Simulation summary

hexagonal BaAgBi (P63/mmc, no. 194), cesium-for-barium substitution, 1 in 8 by HSE06 (remark: doubtful: it includes the strain energy of another functional's geometry) -> substitution energy E_sub 2.02 eV
rhombohedral Hf2AsP (R3m, no. 160), (11-20) face, 7.3 Å film by HSE06 -> workfunction 3.98 eV
ZnSe (R3m), (11-20) surface, 9.9 Å film by HSE06 -> average nearest-neighbour interatomic distance 2.419 Å, film thickness t from the outermost nuclear positions 8.376 Å, minimum distance between any two atoms 2.376 Å
triclinic LiCdInTeSe2 (P1, no. 1) by MACE-MPA-0 (machine-learned potential) -> GH 13.71 GPa, polycrystalline Young's modulus (Hill) 35.58 GPa, highest Gamma-point phonon wavenumber of the calculated cell 353.2 cm^-1, enthalpy of mixing ΔH_mix from the Cm end members LiCdInSe3 and LiCdInTe3 0.531 meV atom⁻¹, νH 0.298, longitudinal wave velocity of the polycrystalline aggregate 3.149 km s⁻¹
Cu2NiAsS4 (I-42m) by SG4 -> DOS within ~0.4 eV of EF 0.569 states/eV per atom
rhombohedral KTlCl2 (R3m, no. 160) by r²SCAN -> formation energy from the elements -1.69 eV atom⁻¹
Ca2Mg4Zn (R-3m), (0001) surface, 14.8 Å film by HSE06 -> workfunction 3.80 eV
trigonal Sn2Ge3C (P3m1, no. 156), (11-20) face, 7.9 Å film by r²SCAN -> average nearest-neighbour interatomic distance 2.277 Å, film thickness t from the outermost nuclear positions 7.645 Å, minimum distance between any two atoms 1.870 Å
tetragonal Sr4PbO5 (I4, no. 79) by HSE12 -> calculated largest Eg near the Fermi energy 4.073 eV, calculated HOMO-LUMO gap 4.073 eV
monoclinic NbP4 (C2/c, no. 15) by PBEsol+DMFT -> long-time d-shell moment in the paramagnet (maximum over sites) 0.241 μ_B, highest instantaneous on-site magnetic moment of the d electrons 1.760 μ_B, quasiparticle mass enhancement 1.180
NbRh2Al3, slab cut parallel to the (110) plane, about 8 Å thick (on the ordered crystal's own axes), with Ti for the outermost Al by HSE06 -> calculated E_gap 0.00 eV
orthorhombic Ti3Ru3Ir2PtSn3 (Imm2, no. 44) by HSE06 -> DOS within ~0.4 eV of EF 0.249 states/eV per atom, enthalpy of mixing ΔH_mix from the I-4m2 end members TiRuIrSn and TiRuPtSn -0.760 meV atom⁻¹
Sr2MnSi2O7 melilite, neutral silicon on the manganese site, 48-atom cell by r²SCAN+rVV10 (remark: doubtful: the moment doesn't fit the electron count, so bands are partly filled on this k-mesh) -> calculated largest Eg near the Fermi energy 1.260 eV, calculated HOMO-LUMO gap 0.000 eV
cubic Ir2NiGa (Fm-3m, no. 225), platinum-for-iridium substitution, 1 in 16 by r²SCAN+rVV10 -> DOS within ~0.4 eV of EF 0.664 states/eV per atom, near-EF spin polarization -55.48 %, total spin moment per cell 14.69 μ_B, largest single-site spin moment (m_max) 1.058 μ_B
monoclinic MnCrF5 (C2/c, no. 15) by HLE17 -> largest single-site spin moment (m_max) 4.692 μ_B
monoclinic Sn2Ge3Si7 (Pm, no. 6) by HSE06 -> calculated largest Eg near the Fermi energy 0.887 eV, calculated HOMO-LUMO gap 0.887 eV
orthorhombic Cs2ZrSe3 (Cmcm, no. 63), neutral oxygen at an interstitial site, 24-atom cell, from the pure elements by HSE06 -> formation enthalpy -1.13 eV
tetragonal Zr2Si2TeSe (P4mm, no. 99), indium-for-silicon substitution, 1 in 8 by r²SCAN -> substitution energy E_sub 1.29 eV
orthorhombic Sc3Ir2Cu (Cmmm, no. 65) by HSE06 -> calculated E_gap 0.00 eV
BaTlO6I (P312), neutral Tl interstitial, 27-atom cell, from the pure elements by HSE06 -> formation enthalpy 2.06 eV
monoclinic Al2Si2O7 (P21/c, no. 14), (010) face, 4.7 Å film by PBEsol -> surface formation energy 0.91 J/m2
tetragonal NiPt3Si4Ge4 (P4/mmm, no. 123) by r²SCAN -> DOS within ~0.4 eV of EF 0.321 states/eV per atom, enthalpy of mixing ΔH_mix from the P4/mmm end members NiSiGe and PtSiGe 12.15 meV atom⁻¹
Hf3Zr4CN6 (P1), B substituting for N (site 1 of 6), 1 in 12 by r²SCAN -> unit cell dimension a 3.252 Å, lattice parameter b 5.640 Å, c 9.753 Å, mean dopant-site bond length (CN = 6) 2.295 Å, ΔV_atom/V_atom 1.387 %
monoclinic Ba3Mg2Al7 (C2/m, no. 12), lithium-for-magnesium substitution, 1 in 6 by MS-B86bl -> DOS within ~0.4 eV of EF 0.432 states/eV per atom